Simulation summary

At the ωB97M-V/SMD//B3LYP-D4 with no outer waters level, [Pb(H$_{3}$SiO$_{4}$)$_{2}$(H$_{2}$O)$_{2}$] in aqueous solution (distorted seesaw, singlet, ligand bound by 2 O, protonated at O ×6; ligand, in any protonation state: silicate) shows a Pb charge in Knizia's intrinsic atomic orbital scheme of 1.28 e, an IAO fragment charge averaged over the H$_{3}$SiO$_{4}$ ligands of -0.70 e, a mean IAO partial charge on the H₂O ligands of 0.05 e and a net atomic charge of the most positive H from IAO population analysis of 0.424 e.